Computed values

1. a-InGaZnO4 model prepared by cooling at 270 K/ps, O atom (bonded to 3 In and 1 Zn; 3.67 Å from the defect) at interstitial H (charge -1; as H on metal; nearest metals Zn at 1.7 Å, In at 1.8 Å, Zn at 2.9 Å, Ga at 3.2 Å and In at 3.4 Å): LAK on r²SCAN geometries (remark: such values missed their lab check; a learned potential made the glass; usually not the lowest form at this charge; includes a lasting rearrangement of the glass) ¹⁷O NMR quadrupolar coupling parameter C_Q -1.76 MHz